Computed values

DFT (PBEsol) gives Ba2LaIn4B4N4 [P-6m2] a density of 5.30 g/cm³, an energy above competing phases of 108 meV/atom and a states at Fermi level of 0.39 per eV per atom.
DFT (r2SCAN) predicts that TlInP2 [I-42d] has a density of 5.94 g/cm³, an energy above competing phases of 106 meV/atom and a cohesive energy of 2.93 eV/atom.
DFT (r2SCAN) predicts that Pd5Hg2Sb [P4/mmm] has a volume of 16.9 Å³/atom.
r²SCAN+U gives Mn3In3TiSbO12 [R3] (elements: metals) an energy of the cheapest swap of two unlike atoms of 0.11 eV.
hybrid DFT (HSE06) predicts that Ta2O5 [I-4m2] has a computed band gap of 0.92 eV. As measured, Ta2O5 (phase not stated) has a band gap of 4.0 eV.
DFT (r2SCAN) predicts that BaSrCeO4 [Pnma] has a net magnetic moment of 0.00 μB/atom.
hybrid DFT (HSE06) gives orthorhombic perovskite YScO3 a formation energy of -3.70 eV/atom.
DFT (r2SCAN) gives IrGa2Al [P63/mmc] a net magnetic moment of 0.00 μB/atom.
DFT (r2SCAN) gives Mo6C5 [P6_3/mmc] a shear modulus of 167 GPa and a Young's modulus of 429 GPa.
DFT (r2SCAN) predicts that MgBe6N4 [P-3m1] has a net magnetic moment of 0.00 μB/atom.
optB88-vdW predicts that BaTa2Se4 [Pbcm] has a volume of 25.2 Å³/atom.
derived from HSE06, and from the study of a defect (r²SCAN, against HSE06's band edges) gives Na_Ca in Ba3Ca4H12BrCl [P-6] a distance of the dopant's acceptor level from the nearer band edge of 2.07 eV.
hybrid DFT (HSE06) predicts that Zn4Be6Ge3Si7N20 [Pm] (carriers: electrons) has a least vertical distance from the electrons' band to the next, near its edge, in HSE06 of 0.13 eV and a least vertical distance from the electrons' band to the next, near its edge, in HSE06, up to 5 eV of 0.13 eV.
hybrid DFT (HSE06) predicts that Sr3Al2O5Te [P4/mmm] has a computed least direct gap of 1.84 eV.
DFT (r2SCAN) predicts that neutral V_O in Na2ThMoO6 [Pna2_1] (O-rich) has a formation energy of 4.90 eV.
r²SCAN+rVV10 gives the (100) surface of Sr4Bi2Te [I-42d] (remark: may be polar) a surface energy of 0.82 J/m2.
DFT (r2SCAN) gives Lu2OF4 [Pmc21] a formation energy of -4.28 eV/atom.
DFT (r2SCAN) gives Y2CdGa3Ge (010) [Cmcm] (different surface termination) a surface energy of 0.80 J/m2.
DFT (r2SCAN) gives Y7Ga16Bi [P6/mmm] a density of 6.39 g/cm³, an energy above competing phases of 50 meV/atom, a cohesive energy of 3.82 eV/atom and a states at Fermi level of 0.39 per eV per atom.
DFT (r2SCAN) predicts that Nb2GeN [Cmcm] has a net magnetic moment of 0.00 μB/atom.
hybrid DFT (HSE06) predicts that Th2MoO4(AsO4)2 [C2/c] has a computed band gap of 5.21 eV.
r²SCAN+rVV10 predicts that Lu2HfSnS6 [Pmc2_1] has a formation energy of -1.71 eV/atom.
DFT (r2SCAN) gives AgZnF4 [Pc] a formation energy of -1.94 eV/atom.
hybrid DFT (HSE06) gives MgZnGa2Al2Te2Se6 [Cmm2] a computed band gap of 1.45 eV.
DFT (r2SCAN) gives CsK2Bi2Ta3O12 [R-3m] a volume of 19.1 Å³/atom.
DFT (r2SCAN) gives BaAu2O2 (103) [I4_1/amd] a surface energy of 0.59 J/m2.
DFT (r2SCAN) gives defect chalcopyrite HgGa2S4 [I-4] a density of 4.86 g/cm³, an energy above competing phases of -27 meV/atom and a cohesive energy of 3.22 eV/atom. When it is measured, the density is 5 g/cm³ (defect chalcopyrite).
r²SCAN+rVV10 gives AgCuCdGeSe4 (001) [I-4] a surface energy of 0.56 J/m2.
HSE06, as a correction to r²SCAN+rVV10 predicts that the (100) surface of Ba3Sr(O2)4 [Cmmm] (remark: from the mean of two faces 0.3 eV apart; the crystal distorts in a learned potential) has an ionisation energy by HSE06 of 5.55 eV and an electron affinity by HSE06 of 1.61 eV.
r²SCAN+U+rVV10 predicts that Cu13O7 [C2/c] (remark: the magnetic order is undecided) has a net magnetic moment of 0.05 μB/atom.
hybrid DFT (HSE06) gives V4O7 [P-1] a net magnetic moment of 0.00 μB/atom.
DFT (r2SCAN) predicts that Rb3BiS3 (110) [P2_13] has a surface energy of 0.24 J/m2.